First-principles data

We ran transition-state theory on rev-vdW-DF2 on r2SCAN+rVV10 geometries on one He atom on free-standing graphene with a divacancy whose 4 rim atoms each carry one H (remark: not checked against measurements; rough, by a factor of ten or more; no tunnelling) and found that its common logarithm of the passage rate in s⁻¹ through one opening from gas at 1 bar and 25 °C is -26.0 and its common logarithm of the passage rate in s⁻¹ through one opening from gas at 1 bar and 400 °C is -7.8.